{"formula": "CaBiCuSe₃", "sg": "P2₁/m, no. 11", "xc": "r²SCAN+rVV10", "effective mass of electrons [m₀]": 0.38}
{"formula": "K₂PaSe₃", "sg": "C2/m, no. 12", "xc": "r²SCAN+rVV10", "effective mass of electrons [m₀]": 14.00}
{"formula": "Sr₇O(BO₃)₄", "sg": "C2/c, no. 15", "xc": "r2SCAN meta-GGA", "effective mass of electrons [m₀]": 0.95}
{"formula": "Na₂AuP", "sg": "Cmcm, no. 63", "xc": "r2SCAN meta-GGA", "effective mass of electrons [m₀]": 0.18}
{"formula": "RbCuAu₂S₂", "sg": "C2/m, no. 12", "xc": "r²SCAN+rVV10", "effective mass of electrons [m₀]": 0.40}
{"formula": "RbLiCdCl₄", "sg": "P2₁/m, no. 11", "xc": "r²SCAN+rVV10", "effective mass of electrons [m₀]": 0.54}
{"formula": "La₃CoGa₂O₉", "sg": "P3̄m1, no. 164", "xc": "r²SCAN+U", "effective mass of electrons [m₀]": 0.99}
{"formula": "BiInSeS₂", "sg": "P2₁/m, no. 11", "xc": "r²SCAN+rVV10", "effective mass of electrons [m₀]": 0.32}